Computed values

Within mBJ, MgZnAl4O8 (F-43m) is found to have a m_h* (harmonic average over directions) of 1.415 m₀. Within PBE+U, NaLiCoAlO₄ (No. 8) is found to have a m_h* (harmonic average over directions) of 5.218 m₀.